Calculated properties

TM run on Al6P3As2Sb [P-4m2] finished: formation energy = -0.37 eV/atom
vdW-DF3-opt2 run on NaCuC2 [P4/mmm] finished: formation energy = 0.33 eV/atom
HSE06 hybrid DFT run on Cs2SrMgBr6 [Fm-3m] finished: formation energy = -2.03 eV/atom
DFT (PBEsol) run on Sr2IrRhN2 [Pmmm] finished: formation energy = -0.61 eV/atom
PET-MAD-S 1.6 (machine-learned potential) run on Au5Cu [P-3m1] finished: formation energy = 0.00 eV/atom
r2SCAN meta-GGA run on KBiSSe [R3m] finished: formation energy = -0.93 eV/atom
WC run on Hf3TaN [Pm-3m] finished: formation energy = -0.73 eV/atom
DFT (PBEsol) run on CaLaRhCu [Amm2] finished: formation energy = -0.37 eV/atom
DFT (PBEsol) run on SrCu4Ag [R3m] finished: formation energy = 0.06 eV/atom
AM05 run on AgBeAs [P63/mmc] finished: formation energy = 0.13 eV/atom
MACE-MPA-0 (machine-learned potential) run on CaScGe2 [Amm2] finished: formation energy = -0.66 eV/atom
DFT (PBEsol) run on ordered InP0.4As0.6 [I-4m2] finished: formation energy = -0.20 eV/atom
DFT-LDA run on ordered Mg0.2Cd0.8Se [I-4m2] finished: formation energy = -0.67 eV/atom
MS0 run on TiNbMoZn [P4mm] finished: formation energy = -0.17 eV/atom
r²SCAN+SOC run on ZnPd2Al4 [Cmmm] finished: formation energy = -0.50 eV/atom
r2SCAN meta-GGA run on ZrSi5N8 [F-43m] finished: formation energy = -1.04 eV/atom